With HSE06, we obtain for an ordered AlP₀.₄As₀.₄Sb₀.₂(010) slab (Cm) (film 4.0 angstroms in thickness) an electron affinity of 3.50 eV.
With HSE06+D3, we obtain for a two-dimensional (2D) nanosheet of tin platinum sulfide (SnPt₃S₈) (P2/m) (1-layer-thick film) an electron affinity of 4.43 eV.